Computed values

formula	system	functional	remark	result
bond cleavage in isolated In(OAc)2⁻ giving In(OAc) + OAc⁻	-	ωB97M-V//ωB97X-D3(BJ)	not checked against measurements	dissociation energy at 0 K 1.57 eV
a-Si3N4 with 4.3 NH2/nm² and 4.3 NH/nm²	reaction N-H* + TiCl4 → N-TiCl3* + HCl at a full inhibitor layer of acetic acid (bound by AcOH + NH2* → C2H3O2* + NH3; 4.3 per nm²), lateral cell area 1.16 nm², under 10 Pa of gas	transition-state theory on rev-vdW-DF2//r2SCAN+rVV10	not checked against measurements; its edge-sharing tetrahedra may be unusually reactive; one patch of a glass that a learned potential made; the slab has a lower form; with estimated vibrations	log10 of the net rate per site in s⁻¹, ignoring competing reactions (150 °C) -5.8; log10 of the net rate per site in s⁻¹, ignoring competing reactions (250 °C) -4.8; log10 of the net rate per site in s⁻¹, ignoring competing reactions (350 °C) -4.1
amorphous TiO2 surface with an OH density of 4.1 nm⁻²	reaction O-[C3H9Si]* + HfCl4 → O-HfCl3* + [C3H9Si]Cl at a full inhibitor layer of (dimethylamino)trimethylsilane (bound by SiMe3(NMe2) + H* → SiC3H9* + C2H7N; 3.4 per nm²), less one molecule per cell,, simulation cell cross-section 1.46 nm²	r2SCAN+rVV10	one patch of a glass that a learned potential made	Bader charge of the reacting O atom at the transition state -1.28 e; Bader charge of the reacting Si atom at the transition state 2.90 e; Bader charge of the reacting Hf atom at the transition state 2.55 e; Bader charge of the reacting Cl atom at the transition state -0.69 e
H3O⁺-promoted hydrolysis of the Si–N bond of the Si3N4 model cluster Si(OH)3-NH2 in water	associative pathway, 3 additional explicit waters, etchant concentration 1 mol/L	LC-ωPBE-D3(BJ)/SMD//B3LYP-D4	this method missed its lab check; in ωB97M-V/SMD it lies below a neighboring minimum, so is no barrier from that side	Gibbs energy of the second transition state relative to the separated reactants (H transfer, 25 °C) -6.5 kJ/mol